Computed values

## trigonal ordered K1.5Na0.5Bi (space group P-3m1, trigonal)
HSE06 with spin-orbit coupling results
HSE06 band gap reduction due to spin-orbit coupling: 0.00 eV
band gap calculated using HSE06 without spin–orbit coupling: 0.00 eV

## Li3Cd4VS8 (space group P-4)
r²SCAN results
formation enthalpy: -0.99 eV per atom

## AlAsO4 (space group Cmmm)
diffusion Monte Carlo on cohesion (with LDA's fixed nodes, against r2SCAN+rVV10) results
DMC correction to the cohesive energy: -0.11 eV per atom

## cubic nickel ditelluride (space group Fd-3m, cubic), (110) slab, no spin
r2SCAN+rVV10 results
surface energy σ: 0.63 J m-2